First-principles data

Calculations on the intermediate in the aqueous cleavage of the Si-O bond of Si(OH)-O at a corner of the cube Si8O12, whose other corners bear H (a cluster model of SiO2) by F⁻ (3 further explicit waters, etchant at 1 mol/L, associative path; at this point: adduct) with ωB97M-V/SMD//B3LYP-D4 yield a Wiberg bond index of the newly formed Si–F bond of 0.47.